Al1 I8 Li1 Si1 in P2$_{1}$3, No. 198 | DFT-r2SCAN | total magnetic moment per atom: 0.0 Bohr magnetons per atom